Within HISS, C₅H₅NSe₃ (space group P-1, #2) (lattice fixed to that of C₅H₅NTe₃) is found to have a computed band gap of 1.71 eV.
Nb₂ScO₆ (space group P2₁/c, #14) was studied in HSE06 hybrid DFT, where its computed band gap equals 0.00 eV.
MoTi₂Si₂ (space group P4/mbm, #127) (lattice fixed to that of V₂MoSi₂) was studied in TPSS, where its computed band gap equals 0.00 eV.
Zr2VGe6 (space group C222) was studied in r2SCAN+SOC, where its computed band gap equals 0.00 eV.
SnIn₂F₄ (space group I4/mmm, #139) (lattice fixed to that of In₂PbF₄) was studied in HSE06 hybrid DFT, where its computed band gap equals 1.71 eV.
Within HSE06 hybrid DFT, MgAu₄Ca₅ (space group P4/mmm, #123) is found to have a computed band gap of 0.00 eV.
ZnAuAgSiSe₄ (space group I-4, #82) was studied in HSE06 hybrid DFT, where its computed band gap equals 1.04 eV.
A15 Nb3Sn (space group Pm-3n) was studied in HSE12s, where its computed band gap equals 0.00 eV. As measured, it has a band gap of 0 eV (A15, a metal, no gap).
Within B3PW91, PbSbSe2I (space group C2/m) is found to have a computed band gap of 1.73 eV.
Cd₂Ag₄SiGeS₈ (space group Pm, #6) (biaxial ε_∥ = -2%, (001) plane) was studied in HSE06 hybrid DFT, where its computed band gap equals 2.09 eV.
MnTl₂FCl₃ (space group Immm, #71) was studied in HISS (remark: not the ground state), where its computed band gap equals 3.57 eV.
Within DFT-LDA, AlGa₆N₃As₄ (space group Imm2, #44) (strained +1.12% in shear between [010] and [001]) is found to have a computed band gap of 0.00 eV.
Within HSE06 hybrid DFT, ScSrS₂ (space group R-3m, #166) is found to have a computed band gap of 0.00 eV.
Within HSE06 hybrid DFT, Al₂Ga₂AsSb₃ (space group Fmm2, #42) (Amm2 ordering) is found to have a computed band gap of 1.00 eV.
Within HISS, C₄H₁₀F₄GeS₂ (space group P2₁/c, #14) (at 4.5 GPa) is found to have a computed band gap of 6.60 eV.
Within HSE06 hybrid DFT, InPbSb (space group R3m) (on the lattice of InSnSb) is found to have a computed band gap of 0.00 eV.
Within HSE06@PBE, double perovskite WCdBa₂O₆ (space group Fm-3m, #225) (at 6 GPa) is found to have a computed band gap of 4.76 eV.
Within DFT (PBEsol), InRh₂Pu₂ (space group P4/mbm, #127) is found to have a computed band gap of 0.00 eV.
Within PBEsol+DMFT, PdPtRu₆ (space group Fm-3m, #225) is found to have a computed band gap of 0.00 eV.
Within PBEsol+D3, laitakarite (Bi4Se3) (space group R-3m) (+2.4% uniaxial strain along [11-20], other dimensions held) is found to have a computed band gap of 0.00 eV.
ordered SnS₀.₂Te₀.₈ (space group R3m, #160) (biaxial ε_∥ = +2%, (11-20) plane) was studied in MGGAC, where its computed band gap equals 0.00 eV.
WSc₆O₁₂ (space group R-3, #148) (at 1.5 GPa) was studied in DFT (PBEsol), where its computed band gap equals 3.17 eV.
Sr3C (space group Cmme) (at 2 GPa) was studied in r2SCAN meta-GGA, where its computed band gap equals 0.00 eV.
Within HSE06 hybrid DFT, SnIn₄Sb₂Se (space group I-42m, #121) is found to have a computed band gap of 0.19 eV.